Task: estimate the r2SCAN on HSE06 geometries result for a pair made of substitutional Fe on the Ga site and substitutional B on the Ga site (FeGa–BGa) in GaN (charge -1, spin 2, about C1 symmetry, nucleus: Ga with 4 N at 1.91 to 1.97 Å, 3.23 Å from the atom with the most spin, mean of 2 alike).
Answer: nuclear quadrupole coupling constant (NQCC) of gallium-69 -11.8 MHz and N↑ − N↓ in the atom's Voronoi cell 0.007 electrons